Computed values

## borosilicate glass (Si30B8O72 model, Si:B = 15:4), reaction Si-O + NH3 → Si-NH2 + H-O of one molecule with one Si-O bond, at one 1.63 Å bond picked for a low transition state and for a low product, with the attacked Si bonded to 4 O, and the leaving O to 1 B and 1 Si at an angle of 137° to the bond
PBE0-D3(BJ) on r2SCAN+rVV10 geometries results
remark: barely checked against measurements; the glass is a bond-switching model; probably about 0.2 eV too low, to judge by coupled cluster on molecules
transition-state energy (relative to the free gas and the empty glass): 0.30 eV
activation barrier (from the molecule's lowest state beside the bond): 0.57 eV

## amorphous GeS2, reaction S-S + HCl → S-Cl + H-S of one molecule with one S-S bond, at one 2.06 Å bond picked as typical, with the attacked S bonded to 1 S and 1 Ge, and the leaving S to 1 S and 1 Ge at an angle of 95° to the bond
rev-vdW-DF2 on r2SCAN+rVV10 geometries results
remark: barely checked against measurements; a learned potential made the glass; other bonds change too; probably about 0.2 eV too low, to judge by coupled cluster on molecules; the highest of 2 saddles
transition-state energy (relative to the free gas and the empty glass): 1.25 eV
activation barrier (from the molecule's lowest state beside the bond): 1.38 eV

## amorphous Hf2Si2O5N2 network, reaction Si-N + H2 → Si-H + H-N of one molecule with one Si-N bond, attack at Si bearing 3 O and 1 N, on one 1.78 Å bond picked for its low-lying product, the leaving N shared by 3 Si at 116° and 120° to the bond
r2SCAN on r2SCAN+rVV10 geometries results
remark: barely checked against measurements; a learned potential made the glass; probably about 0.2 eV too low, to judge by coupled cluster on molecules; the search is unsure in glasses with a metal
transition-state energy (relative to the free gas and the empty glass): 1.65 eV
activation barrier (from the molecule's lowest state beside the bond): 1.19 eV

## H12Si108 model of a-Si:H with 10% H, reaction Si-H + NH3 → Si-NH2 + H2 of one molecule with one Si-H bond, a single Si–H bond, 1.51 Å, chosen for a low product, whose attacked Si has 1 H and 3 Si nearest neighbours and whose leaving H has 1 Si
r2SCAN on r2SCAN+rVV10 geometries results
remark: barely checked against measurements; a learned potential made the glass; some cells of the glass have a lower form; probably about 0.2 eV too low, to judge by coupled cluster on molecules; the highest of 2 saddles
transition-state energy (relative to the free gas and the empty glass): 1.04 eV

## hydrogenated amorphous silicon carbonitride (SiCN:H) with 21% H (modelled as Si46N32C26H28), reaction Si-H + HBr → Si-Br + H2 of one molecule with one Si-H bond, at one 1.49 Å bond picked for a low product, with the attacked Si bonded to 1 H, 2 N and 1 C, and the leaving H to 1 Si
rev-vdW-DF2 on r2SCAN+rVV10 geometries results
remark: barely checked against measurements; the glass is a bond-switching model; this glass's gap and easiest reactions may be those of defects; probably about 0.2 eV too low, to judge by coupled cluster on molecules
transition-state energy (relative to the free gas and the empty glass): 1.08 eV
activation barrier (from the molecule's lowest state beside the bond): 1.13 eV

## amorphous Ta3N5 network, reaction Ta-N + H2 → Ta-H + H-N of one molecule with one Ta-N bond, 3-bond average, typical sites
r2SCAN+rVV10 results
remark: barely checked against measurements; a learned potential made the glass; probably about 0.2 eV too low, to judge by coupled cluster on molecules; the search is unsure in glasses with a metal; many such bonds gave no path; at some sites the attacked bond doesn't fully break
transition-state energy (relative to the free gas and the empty glass): 1.89 eV

## amorphous La2O3 network, reaction La-O + H2O → La-OH + H-O of one molecule with one La-O bond, for one 2.45 Å bond chosen for a low-energy transition state, attacked La bonded to 6 O, leaving O bonded to 4 La at 91°, 102° and 152° to that bond
r2SCAN on r2SCAN+rVV10 geometries results
remark: barely checked against measurements; a learned potential made the glass; other bonds change too; probably about 0.2 eV too low, to judge by coupled cluster on molecules; the search is unsure in glasses with a metal; the attacked bond doesn't fully break
transition-state energy (relative to the free gas and the empty glass): -1.21 eV

## amorphous WO3, reaction W-O + H2 → W-H + H-O of one molecule with one W-O bond, lowest found in a search over such bonds
rev-vdW-DF2 on r2SCAN+rVV10 geometries results
remark: barely checked against measurements; a learned potential made the glass; its cells are open ones, with large voids; probably about 0.2 eV too low, to judge by coupled cluster on molecules; the search is unsure in glasses with a metal; reducing the cations instead may be far more favourable; may be too high, as the bonds picked for it gave no value; the attacked bond doesn't fully break
transition-state energy (relative to the free gas and the empty glass): 1.36 eV

## OH-terminated β-Ga2O3(010) with 5.8 terminal OH/nm² plus 5.8 bridging OH/nm², reaction O-H* + In(NMe2)3 → O-In(NMe2)2* + HNMe2 (first ligand exchange), 1.37 nm² slab cell
r2SCAN+rVV10 results
remark: this method missed its lab check on barriers; a barrierless path may exist
transition-state energy (relative to the separated reactants): -1.85 eV
reverse barrier (from the adsorbed products): 0.02 eV

## low-density amorphous SiO2, reaction Si-O + NH3 → Si-NH2 + H-O of one molecule with one Si-O bond, single reaction site picked for a low TS: breaking bond 1.63 Å, first shell of attacked Si 4 O, first shell of leaving O 2 Si, angle at leaving atom 125°
rev-vdW-DF2 on r2SCAN+rVV10 geometries results
remark: barely checked against measurements; the glass is a bond-switching model; probably about 0.2 eV too low, to judge by coupled cluster on molecules
transition-state energy (relative to the free gas and the empty glass): 0.58 eV
activation barrier (from the molecule's lowest state beside the bond): 1.40 eV

## (2×1)-reconstructed Si(100) carrying one Cl on every dimer atom, etch step Cl(g) → Cl (on its neighbour Si), with the surface's Si-Si parted (the first reaction of Cl• near the C-Si back bond of (*Si)2CCl2; once the site has reacted with 1 Cl2; C in place of the reacting Si atom), lateral cell area of 1.18 nm²
rev-vdW-DF2//r2SCAN+rVV10 results
remark: r2SCAN+rVV10 missed its lab check on barriers; a lower path may exist; another bond may react more easily; includes the strain of a crowded layer; its electronic state is in doubt; semilocal DFT tends to lower or remove radicals' barriers; the etchant has already bound at the start; the path was followed in a higher electronic state; the saddle may be that of another motion; without the halogen atom's spin-orbit coupling
transition-state energy (relative to the separated reactants): -0.36 eV

## amorphous GeSe2, reaction Ge-Se + H2S → Ge-SH + H-Se of one molecule with one Ge-Se bond, at one 2.39 Å bond picked as typical, with the attacked Ge bonded to 4 Se, and the leaving Se to 1 Se and 1 Ge at an angle of 102° to the bond
r2SCAN on r2SCAN+rVV10 geometries results
remark: barely checked against measurements; a learned potential made the glass; probably about 0.2 eV too low, to judge by coupled cluster on molecules; the highest of 3 saddles; includes a lasting rearrangement of the glass
transition-state energy (relative to the free gas and the empty glass): 1.72 eV

## OSG (SiCOH) with a Si-CH2-Si to Si-O-Si ratio of 1:3 (Si32C16O48H32 cell), reaction Si-C + CH3OH → Si-OCH3 + H-C of one molecule with one Si-C bond, 3-bond average, typical sites
r2SCAN on r2SCAN+rVV10 geometries results
remark: barely checked against measurements; the glass is a bond-switching model; probably about 0.2 eV too low, to judge by coupled cluster on molecules
transition-state energy (relative to the free gas and the empty glass): 2.16 eV
activation barrier (from the molecule's lowest state beside the bond): 2.31 eV

## amorphous GeSe network, reaction Ge-Se + H2 → Ge-H + H-Se of one molecule with one Ge-Se bond, scissile bond of 2.4 Å chosen to give a low-energy product, attacked Ge center 4-fold coordinated by Se, departing Se 2-fold by Ge with a bond angle of 94°
rev-vdW-DF2 on r2SCAN+rVV10 geometries results
remark: barely checked against measurements; a learned potential made the glass; probably about 0.2 eV too low, to judge by coupled cluster on molecules
transition-state energy (relative to the free gas and the empty glass): 1.71 eV
activation barrier (from the molecule's lowest state beside the bond): 1.49 eV

## amorphous InGaZnO4 network, reaction Ga-O + H2O → Ga-OH + H-O of one molecule with one Ga-O bond, at one 1.91 Å bond between the attacked Ga (bonded to 5 O) and the leaving O (bonded to 2 Ga and 1 In, at 104° and 105° to the bond), selected for its low transition state
r2SCAN+rVV10 results
remark: barely checked against measurements; a learned potential made the glass; other bonds change too; probably about 0.2 eV too low, to judge by coupled cluster on molecules; the search is unsure in glasses with a metal; a higher saddle may lie on the way
transition-state energy (relative to the free gas and the empty glass): -0.34 eV

## borophosphosilicate glass (BPSG) with 3 B and 2 P atoms per 14 Si atoms (Si28B6P4O75 cell), reaction Si-O + H2S → Si-SH + H-O of one molecule with one Si-O bond, lowest located in a site search for this bond type
rev-vdW-DF2 on r2SCAN+rVV10 geometries results
remark: barely checked against measurements; the glass is a bond-switching model; probably about 0.2 eV too low, to judge by coupled cluster on molecules; includes a lasting rearrangement of the glass
transition-state energy (relative to the free gas and the empty glass): 0.88 eV